Calculated properties

Pt₂RbS₃ (space group R3̄m) by r2SCAN → bulk modulus K 36 GPa
AgBiPtTe3 (space group Pnma) by r2SCAN+rVV10 → worst-axis ρ0λ 122 ×10⁻¹⁶ Ω m²